Calculated properties

We ran DFT-r2SCAN on As1 Li1 Sr1 [P6_3/mmc, #194] and found that its calculated Eg (direct) is 1.751 eV. We ran DFT-PBEsol on O1 Se1 Ti1 [P3_1, #144] (at the lattice parameters of GeSeO) and found that its calculated Eg (direct) is 1.268 eV. When Mg3 Pb4 S3 Se4 [R3m, #160] is calculated with AM05, the calculated Eg (direct) is 0.962 eV. We ran PBEsol+D3 on C6H7FO3 [P1, #1] (external pressure of 4 GPa) and found that its calculated Eg (direct) is 4.952 eV. We ran sX-LDA on S5 Se1 Sn3 [R3, #146] and found that its calculated Eg (direct) is 1.833 eV. When Li2Nb2SeS5 [Cm] is calculated with DFT-HSE06, the calculated Eg (direct) is 0.297 eV. We ran HSEsol on ordered K0.5Na0.5Sr0.5Ca0.5I3 [R3, #146] and found that its calculated Eg (direct) is 4.911 eV. When Ba1 O3 Si1 [P2_12_12_1, #19] (under biaxial strain of +2.4% in the (001) plane, other dimensions fixed) is calculated with DFT-PBEsol, the calculated Eg (direct) is 4.618 eV. When ZnAl2SiN4 [I-42m] is calculated with DFT-HSE06, the calculated Eg (direct) is 4.781 eV. When C1 Cs1 F1 O3 Pb1 [P-6m2, #187] is calculated with evGW0@r²SCAN, the calculated Eg (direct) is 5.464 eV. We ran DFT-r2SCAN on Ba5 Bi1 O2 P1 [Cm, #8] and found that its calculated Eg (direct) is 1.437 eV. We ran DFT-HSE06 on Ag1 Br6 Cs2 Cu1 [I4/mmm, #139] (+3% equibiaxial strain in (001)) (remark: doubtful) and found that its calculated Eg (direct) is 0.592 eV.